Calculated properties

When MnFeGe4 in I422 is calculated with MACE-MPA-0 (machine-learned potential), the B$_{0}$ is 90 GPa.

We ran PBEsol on the F$_\text{i}$[0] defect in ordered Sn$_{0.2}$Si$_{0.8}$C in #8 (pure-element reservoirs, 30-atom supercell) and found that its defect formation enthalpy ΔH$_{f}$ is 1.2 eV.